Calculations on the reaction Ti(C6H6)2(g) + Al(CH3)3(g) + 39/2 H2(g) → TiAl(s) + 15 CH4(g) with rev-vdW-DF2 (remark: this method missed its lab check, putting depositions too far uphill) yield an electronic reaction energy of -15.44 eV, a reaction free energy with each gas at 1 bar (200 °C) of -9.13 eV, a reaction free energy with each gas at 1 bar (300 °C) of -8.44 eV and a reaction free energy with each gas at 1 bar (400 °C) of -7.69 eV.
With rev-vdW-DF2, we obtain for the reaction TiI4(g) + 10/3 SiH3CH3(g) → TiSi2(s) + 4/3 SiI3CH3(g) + 4 H2(g) + 2 CH4(g) (remark: this method missed its lab check, putting depositions too far uphill) an electronic reaction energy of -1.01 eV, a reaction free energy with each gas at 1 bar (200 °C) of -2.30 eV, a reaction free energy with each gas at 1 bar (300 °C) of -2.56 eV and a reaction free energy with each gas at 1 bar (400 °C) of -2.83 eV.
With RPBE//rev-vdW-DF2, we obtain for the reaction Ni(PF3)4(g) + Al(C2H5)3(g) → NiAl(s) + 4 PF3(g) + 3 C2H4(g) + 3/2 H2(g) (remark: this method missed its lab check, putting depositions too far uphill) an electronic reaction energy of 2.50 eV, a reaction free energy with each gas at 1 bar (200 °C) of -2.55 eV, a reaction free energy with each gas at 1 bar (300 °C) of -3.45 eV and a reaction free energy with each gas at 1 bar (400 °C) of -4.35 eV.
Calculations on the reaction 2 MoOCl4(g) + 14/3 SiH3Cl(g) → MoSi2(s) + MoO2Cl2(g) + 8/3 SiCl4(g) + 7 H2(g) with rev-vdW-DF2 (remark: this method missed its lab check, putting depositions too far uphill) yield an electronic reaction energy of -5.61 eV, a reaction free energy with each gas at 1 bar (200 °C) of -7.44 eV, a reaction free energy with each gas at 1 bar (300 °C) of -7.76 eV and a reaction free energy with each gas at 1 bar (400 °C) of -8.10 eV.
With rev-vdW-DF2, we obtain for the reaction IrH(PF3)4(g) + 5/2 [AlCl3]2(g) + 13 H2(g) → IrAl(s) + 4 AlF3(g) + 15 HCl(g) + 4 PH3(g) (remark: this method missed its lab check, putting depositions too far uphill) an electronic reaction energy of 9.03 eV, a reaction free energy with each gas at 1 bar (200 °C) of 3.17 eV, a reaction free energy with each gas at 1 bar (300 °C) of 1.97 eV and a reaction free energy with each gas at 1 bar (400 °C) of 0.81 eV.
Calculations on the reaction Ru(tmm)(CO)3(g) + 6 Al(CH3)3(g) → RuAl6(s) + CH3CCH(g) + 1/2 C2H2(g) + 3 CO(g) + 1/2 H2(g) + 18 CH3(g) (tmm: trimethylenemethane) with RPBE//rev-vdW-DF2 (remark: this method missed its lab check, putting depositions too far uphill) yield an electronic reaction energy of 32.43 eV, a reaction free energy with each gas at 1 bar (200 °C) of 20.23 eV, a reaction free energy with each gas at 1 bar (300 °C) of 18.07 eV and a reaction free energy with each gas at 1 bar (400 °C) of 15.94 eV.
Calculations on the reaction Co(CH2CHCH2)(CO)3(g) + 6 SiH2Cl2(g) → CoSi2(s) + 4 SiHCl3(g) + CH3CHCH2(g) + 3 CO(g) + 7/2 H2(g) with RPBE//rev-vdW-DF2 (remark: this method missed its lab check, putting depositions too far uphill) yield an electronic reaction energy of 0.30 eV, a reaction free energy with each gas at 1 bar (200 °C) of -2.41 eV, a reaction free energy with each gas at 1 bar (300 °C) of -2.92 eV and a reaction free energy with each gas at 1 bar (400 °C) of -3.44 eV.
With rev-vdW-DF2, we obtain for the reaction 3 RhCp(CO)2(g) + 4/3 Si3H8(g) → Rh3Si4(s) + 3 CpH(g) + 6 CO(g) + 23/6 H2(g) (remark: this method missed its lab check, putting depositions too far uphill) an electronic reaction energy of -1.82 eV, a reaction free energy with each gas at 1 bar (200 °C) of -7.01 eV, a reaction free energy with each gas at 1 bar (300 °C) of -8.01 eV and a reaction free energy with each gas at 1 bar (400 °C) of -9.01 eV.
Calculations on the reaction 5 Zn(C2H5)2(g) + MoF5(g) → Mo(s) + 5 Zn(C2H5)F(g) + 5 C2H4(g) + 5/2 H2(g) with optB88-vdW//rev-vdW-DF2 (remark: this method missed its lab check, putting depositions too far uphill) yield an electronic reaction energy of 2.51 eV, a reaction free energy with each gas at 1 bar (200 °C) of -2.30 eV, a reaction free energy with each gas at 1 bar (300 °C) of -3.15 eV and a reaction free energy with each gas at 1 bar (400 °C) of -4.00 eV.
With r2SCAN+rVV10//rev-vdW-DF2, we obtain for the conversion of Ta(CH3O)5(g) + 5 AlI3(g) into elemental Ta(s) + 5 Al(CH3O)I2(g) + 5/2 I2(g) (remark: this method missed its lab check, putting depositions too far uphill) an electronic reaction energy of 4.96 eV, a reaction free energy with each gas at 1 bar (200 °C) of 3.71 eV, a reaction free energy with each gas at 1 bar (300 °C) of 3.45 eV and a reaction free energy with each gas at 1 bar (400 °C) of 3.20 eV.
With optB88-vdW//rev-vdW-DF2, we obtain for the reaction 1/2 [IrCl3]2(g) + 3 HCOOH(g) → Ir(s) + 3 CO2(g) + 3/2 H2(g) + 3 HCl(g) (remark: this method missed its lab check, putting depositions too far uphill) an electronic reaction energy of -1.79 eV, a reaction free energy with each gas at 1 bar (200 °C) of -4.62 eV, a reaction free energy with each gas at 1 bar (300 °C) of -5.09 eV and a reaction free energy with each gas at 1 bar (400 °C) of -5.57 eV.
Calculations on the reaction Ru(dmbd)(CO)3(g) + 3 HCHO(g) → Ru(s) + CH3CCH(g) + 3 C2H4(g) + 3 CO2(g) (dmbd: 2,3-dimethylbutadiene) with rev-vdW-DF2 (remark: this method missed its lab check, putting depositions too far uphill) yield an electronic reaction energy of -0.37 eV, a reaction free energy with each gas at 1 bar (200 °C) of -2.35 eV, a reaction free energy with each gas at 1 bar (300 °C) of -2.76 eV and a reaction free energy with each gas at 1 bar (400 °C) of -3.15 eV.
With r2SCAN+rVV10//rev-vdW-DF2, we obtain for the reaction Rh(acac)(CO)2(g) + 3 N2H4(g) → Rh(s) + 4 CO(g) + 7/2 H2(g) + 3 N2(g) + 3 CH4(g) (acac: acetylacetonate) (remark: this method missed its lab check, putting depositions too far uphill) an electronic reaction energy of 1.12 eV, a reaction free energy with each gas at 1 bar (200 °C) of -6.49 eV, a reaction free energy with each gas at 1 bar (300 °C) of -7.78 eV and a reaction free energy with each gas at 1 bar (400 °C) of -9.08 eV.
With RPBE//rev-vdW-DF2, we obtain for the reaction 2 Co(EtCp)2(g) + 9 Al(CH3)3(g) + 47/2 H2(g) → Co2Al9(s) + 14 C2H4(g) + 27 CH4(g) (remark: this method missed its lab check, putting depositions too far uphill) an electronic reaction energy of -21.52 eV, a reaction free energy with each gas at 1 bar (200 °C) of -21.45 eV, a reaction free energy with each gas at 1 bar (300 °C) of -22.11 eV and a reaction free energy with each gas at 1 bar (400 °C) of -22.64 eV.
With optB88-vdW//rev-vdW-DF2, we obtain for the reaction 2 PtCl2(CO)2(g) + 2 SiH2I2(g) → Pt2Si(s) + SiCl4(g) + 4 CO(g) + 2 H2(g) + 2 I2(g) (remark: this method missed its lab check, putting depositions too far uphill) an electronic reaction energy of -0.40 eV, a reaction free energy with each gas at 1 bar (200 °C) of -3.46 eV, a reaction free energy with each gas at 1 bar (300 °C) of -4.03 eV and a reaction free energy with each gas at 1 bar (400 °C) of -4.60 eV.
With rev-vdW-DF2, we obtain for the reaction RhH(PF3)4(g) + Al(CH3)3(g) → RhAl(s) + 4 PF3(g) + C2H6(g) + CH4(g) (remark: this method missed its lab check, putting depositions too far uphill) an electronic reaction energy of -1.55 eV, a reaction free energy with each gas at 1 bar (200 °C) of -4.14 eV, a reaction free energy with each gas at 1 bar (300 °C) of -4.65 eV and a reaction free energy with each gas at 1 bar (400 °C) of -5.15 eV.